Task: estimate the HSE06 hybrid DFT result for a Sc substitutional on Hf in baddeleyite-type HfO₂ (charge +1, spin 1, about C1 symmetry, nucleus: O with 1 Sc at 2.16 Å and 2 Hf at 2.16 to 2.23 Å, with the most spin) (remark: a lower, rearranged state exists).
Answer: p contribution to the site's PAW-sphere spin magnetisation 0.657 electrons

Task: estimate the LAK on r²SCAN geometries result for an O atom (bonded to 2 Ga and 1 Zn; 3.01 Å from the defect) at an O vacancy (charge 0; the missing O was bonded to 2 In, 1 Ga and 1 Zn; nearest metals Zn at 1.7 Å, In at 2.1 Å, In at 2.1 Å, Ga at 2.5 Å and In at 3.3 Å) in amorphous indium gallium zinc oxide with an atomic ratio of In:Ga:Zn = 1:2:1 (remark: such values missed their lab check; a learned potential made the glass).
Answer: ¹⁷O C_Q 5.75 MHz

Task: estimate the r2SCAN meta-GGA result for an O atom (bonded to 3 Ga; 3.72 Å from the defect) at an O vacancy (charge 0; the missing O was bonded to 3 Ga; nearest metals Ga at 1.4 Å, Ga at 1.5 Å, Ga at 2.3 Å, Ga at 3.3 Å and Ga at 3.3 Å) in Ga₂O₃ in the amorphous state (remark: such values missed their lab check; a learned potential made the glass).
Answer: ¹⁷O C_Q 6.87 MHz and EFG asymmetry parameter η 0.42

Q: What does rev-vdW-DF2 on r²SCAN+rVV10 geometries give for the reaction Si-N + HBr → Si-Br + H-N of one molecule with one Si-N bond in Si₄O₅N₂ in the amorphous state (at one 1.73 Å bond picked as typical, with the attacked Si bonded to 2 O and 2 N, and the leaving N to 3 Si at angles of 107° and 129° to the bond) (remark: not checked against measurements; a learned potential made the glass)?
A: The energy of the pre-reaction complex relative to the gas-phase molecule and the bare glass is -0.39 eV.

Q: What does RPBE//r²SCAN+rVV10 give for the reaction O-WF5* + MeNH2 → O-WF4(NHMe)* + HF (co-reactant's ligand exchange; following O-H* + WF6 → O-WF5* + HF; the grafted W is bonded to one O of the surface) on α-cristobalite SiO₂(101) surface with 4.9 single silanol groups/nm² (1.63 nm² cell) (remark: r2SCAN+rVV10 missed its lab check on barriers; a higher saddle may lie on the way)?
A: The E_act (adsorbed reactants → TS) is 0.54 eV, the ΔE_TS (vs. separated reactants) is 0.50 eV, the E_a,rev from an intermediate is 0.53 eV and the overall activation energy (maximum energy increase from any state to any later state, including desorption) is 0.54 eV.

Task: estimate the PBEsol on HSE06 geometries result for Mg on Ga's site next to interstitial H in zinc-blende GaAs (F-43m) (charge -1, spin 1/2, about Cs symmetry, nucleus: As with 4 Ga at 2.44 to 2.46 Å, 5.73 Å from the atom with the most spin) (remark: this charge is never the stable one; not fully relaxed).
Answer: ⁷⁵As nuclear quadrupole coupling constant -8.43 MHz and spin density integrated over the atom's Voronoi cell 0.054 electrons

Task: estimate the harmonic transition-state theory on rev-vdW-DF2 result for the reaction CHC* → CH* + C* on Rh(100) (remark: this method missed its lab check on barriers).
Answer: log₁₀ of the forward rate constant k_f (s⁻¹) at 200 °C 1.2, log₁₀ of the forward rate constant k_f (s⁻¹) at 300 °C 3.2, log₁₀ of the forward rate constant k_f (s⁻¹) at 400 °C 4.6 and log₁₀(k_−1/s⁻¹), reverse step, per site with θ = 1 for each reacting adsorbate, T = 300 °C -4.4

Task: estimate the optB88-vdW//rev-vdW-DF2 result for the reaction Ni(CH2CHCH2)(Cp)* → Ni(Cp)* + CH2CHCH2* on Si-terminated NiSi2(111) precovered with 7.8 Cl per nm² (1.15 nm² cell) (remark: the same calculation in rev-vdW-DF2 missed its lab check on clean surfaces' barriers; the surface itself rearranges; the layer rearranges into a higher form than its reference, and a lower one may exist; it binds differently on the clean surface).
Answer: transition-state energy relative to that on the clean surface, both referenced to the gas phase 2.49 eV

Task: estimate the r²SCAN+rVV10 on r²SCAN geometries result for the recoil ejection of C from the surface of 4H-SiC(0001), with one OH on each top Si atom (kick along the outward normal to the C atom, which has 4 C-Si bonds to the surface and lies 2.67 Å below the highest atom, 0.98 nm² cell at 0 K) (remark: not checked against measurements).
Answer: vertical dissociation energy for removing a neutral carbon atom at fixed geometry 13.63 eV

Q: What does LAK ΔSCF on r²SCAN geometries give for an O atom (of a hydroxyl; neighbours Ga at 1.81 Å (which has 4 O), Ga at 1.90 Å (4 O); H at 1.016 Å; 1.02 Å from the defect) at interstitial H (charge -1; as a hydroxyl; nearest metals Ga at 2.4 Å, Ga at 2.6 Å, Ga at 2.6 Å, In at 2.7 Å and In at 3.4 Å) in amorphous In-Ga oxide (In:Ga = 1:1) (remark: a learned potential made the glass; metals trap two of the electrons, and in HSE06 such forms are almost never as stable as charge +1; without the cell's charged background, about 0.2 eV higher per unit of positive charge)?
A: The O 1s core-level shift (CLS) from the mean O binding energy in the pristine film is 1.90 eV.

Q: What does LAK on r²SCAN geometries give for an H atom (neighbours Zn at 1.59 Å (which has 3 O), Zn at 1.73 Å (4 O), Ga at 2.13 Å (3 O); nearest O at 2.43 and 2.59 Å) at an O vacancy with one H 2.3 Å away (charge 0; as H on metal; the missing O was bonded to 1 Ga and 2 Zn; the metals nearest to the vacant site are Ga at 1.7 Å, Zn at 1.8 Å, Zn at 2.2 Å, Zn at 2.6 Å and Ga at 3.2 Å) in amorphous indium gallium zinc oxide with an atomic ratio of In:Ga:Zn = 1:3:6 (remark: a learned potential made the glass; this form is never the stable one in HSE06)?
A: The s-projected atomic spin population (PAW sphere) is 0.051 electrons.

Q: What does HSE06 hybrid DFT give for the Zn–vacancy complex (Zn_Ga–V_N) in hexagonal GaN (in its lowest form at each charge) (remark: not checked against measurements)?
A: The charge-state +2 relaxation volume, Fermi level pinned to the valence band edge is 11.1 Å3, the defect relaxation volume in charge state +2 at E_F = E_CBM is 23.3 Å3, the dE_f/dε_∥ ((001) biaxial strain, tension positive, charge state +2, E_F = E_VBM) is -264 meV/%, the strain derivative of the defect formation energy for uniaxial stress along [100] (tensile strain positive), charge state +2, E_F at the VBM, minimum over defect orientations is -101 meV/% and the upper limit over orientations of the formation energy vs. tensile strain slope, uniaxial stress along [100], charge +2, Fermi energy at the valence band edge is -84 meV/%.

Q: What does dielectric-dependent range-separated hybrid r²SCAN give for Si_Sn in free-standing monolayer SnO?
A: The highest accessible stable charge state q is 2 e and the lowest thermodynamically stable charge state is -1 e.

Q: What does LAK on r²SCAN geometries give for an O atom (bonded to 1 Ga and 2 Zn; 2.74 Å from the defect) at an O vacancy holding one H (charge +1; as H on metal; the missing O was bonded to 2 Ga and 1 Zn; nearest metals Ga at 1.6 Å, Ga at 2.0 Å, Zn at 2.5 Å, Zn at 3.1 Å and Zn at 3.3 Å) in amorphous gallium zinc oxide with an atomic Ga:Zn ratio of 1:1 (remark: such values missed their lab check; a learned potential made the glass)?
A: The ¹⁷O C_Q is 5.00 MHz.

Task: estimate the DFT-LDA result for wurtzite GaN with 8.33% of the anions replaced by P (stress-free, Ga48P4N44 cell) (remark: not checked against measurements).
Answer: piezoelectrically stiffened longitudinal sound velocity along the c axis 7.95 km s⁻¹

Q: What does HSE06 on r²SCAN geometries give for an In atom (bonded to 5 O; 3.15 Å from the defect) at an O vacancy holding one H (charge -1; as H on metal; the missing O was bonded to 4 In; nearest metals In at 1.8 Å, In at 2.1 Å, In at 2.5 Å, In at 2.5 Å and Ga at 3.4 Å) in amorphous indium gallium zinc oxide with an atomic ratio of In:Ga:Zn = 4:1:1 (remark: such values missed their lab check, which had only other elements; a learned potential made the glass; it may ionize in a larger cell; metals trap two of the electrons, and in HSE06 such forms are almost never as stable as charge +1)?
A: The ¹¹⁵In C_Q is 281 MHz.

Q: What does r2SCAN meta-GGA give for a SiGeSeTe monolayer of the SnS structure type whose top side carries Si and Se and whose bottom side carries Ge and Te (in a form with the polar displacement turned along the zigzag axis, on the polar form's lattice) (remark: not checked against measurements; the gap closes away from the polar form, so it's sensitive to the k-mesh)?
A: The total energy with respect to the polar structure is 853.48 meV per 4-atom cell.

Q: What does r2SCAN meta-GGA give for an O atom (bonded to 3 In and 1 Ga; 3.23 Å from the defect) at an O vacancy with one H 2.3 Å away (charge -1; as H on metal; the missing O was bonded to 3 In and 1 Ga; the metals nearest to the vacant site are In at 1.9 Å, In at 1.9 Å, Ga at 2.1 Å, In at 2.6 Å and Ga at 3.6 Å) in InGaZnO₄ in the amorphous state (remark: not checked against measurements; a learned potential made the glass; it may ionize in a larger cell; metals trap two of the electrons, and in HSE06 such forms are almost never as stable as charge +1; without the cell's charged background, about 0.2 eV higher per unit of positive charge; with the core hole its sign may differ)?
A: The initial-state contribution to the O 1s binding energy shift from the average over O atoms in the defect-free film is -0.35 eV and the O 1s binding energy shift in the initial-state approximation, relative to the same atom without the defect is -0.17 eV.

Task: estimate the PBEsol on HSE06 geometries result for the Bi–S complex (Bi_Ge–S_Ge) in alpha-Ge (at the measured lattice, charge 0, spin 1/2, about Cs symmetry, nucleus: Ge with 4 Ge at 2.45 Å, 6.15 Å from the atom with the most spin, mean of 2 alike) (remark: this charge is never the stable one; sensitive to the k-mesh).
Answer: spin density integrated over the atom's Voronoi cell 0.025 electrons

Q: What does r2SCAN meta-GGA give for an O atom (bonded to 1 In and 3 Zn; 3.50 Å from the defect) at an O vacancy holding two H (charge +2; as one H on metal and a hydroxyl; the missing O was bonded to 2 In and 1 Ga; nearest metals Ga at 1.8 Å, In at 2.3 Å, In at 2.4 Å, Zn at 3.4 Å and Zn at 3.7 Å) in amorphous indium gallium zinc oxide with an atomic ratio of In:Ga:Zn = 5:1:6 (remark: not checked against measurements; a learned potential made the glass; without the cell's charged background, about 0.2 eV higher per unit of positive charge; with the core hole its sign may differ)?
A: The initial-state contribution to the O 1s binding energy shift from the average over O atoms in the defect-free film is 0.13 eV and the O 1s binding energy shift in the initial-state approximation, relative to the same atom without the defect is -0.07 eV.

Task: estimate the optB88-vdW//rev-vdW-DF2 result for the reaction H2O* → OH* + H* on Mo(321) precovered with 10.8 F per nm² (1.11 nm² cell) (remark: the same calculation in rev-vdW-DF2 missed its lab check on clean surfaces' barriers; the barrier may be too high, as the path starts above the reactants' lowest state; the layer rearranges into a higher form than its reference, and a lower one may exist; it binds differently on the clean surface).
Answer: transition-state energy relative to that on the clean surface, both referenced to the gas phase 0.83 eV

Q: What does r²SCAN on HSE06 geometries give for the Ga–Sc complex (Ga_Mg–Sc_Mg) in rock salt MgO (charge -1, spin 1/2, about C2v symmetry, nucleus: O with 4 Mg at 1.89 to 2.14 Å and 1 Sc at 2.15 Å, 2.15 Å from the atom with the most spin, mean of 2 alike)?
A: The ¹⁷O quadrupole coupling constant is 1.90 MHz and the spin density integrated over the atom's Voronoi cell is 0.033 electrons.

Task: estimate the r²SCAN+rVV10 result for the band of the twist of NH2 bonded to Hf and N (mixed with the rock of NH2 bonded to Hf and N; bend of NH bonded to Hf and N; one mode per cell) at the reacting site after the step N-HfCl3* + N2H4 → N-HfCl2(NHNH2)* + HCl (earlier: HfCl4 binds at N-H and loses Cl as HCl) on β-Si3N4(0001) with 6.0 NH2 and 6.0 NH per nm² (1.5 nm² cell) (remark: the product may have lower forms).
Answer: share of the assigned vibration in the band 49 %

Task: estimate the r2SCAN meta-GGA result for an ordered alloy with Pb substituting for 1 of 16 W atoms in W (Im-3m, no. 229) (neutral W15Pb cell of symmetry Pm-3m, in tension along [100], other stresses relaxed).
Answer: dilatation at 1% applied strain in tension 0.4 %, dilatation at 2.5% applied strain in tension 1.0 %, dilatation at 5% applied strain in tension 1.9 %, dilatation at 7.5% applied strain in tension 2.6 %, dilatation at 10% applied strain in tension 3.2 % and dilatation at 12.5% applied strain in tension 3.6 %